Si(110) slab with H atoms on the remaining surface sites, band of the Ge-Si stretch of SiH2 bonded to Cl and Ge (mixed with the motion of the slab's own bonds; one mode per cell) at the reacting site after the step SiH2Cl2(g) → SiH2Cl* + Cl* (at two bonded surface atoms (bare Ge and bare Ge)), 1.3 nm² cell by DFT-PBEsol (remark: not checked against measurements; the product may have lower forms; less sure, as it couples to atoms that were held; rough, from few k-points) -> in-plane infrared intensity Ix + Iy per cell 1.8 km/mol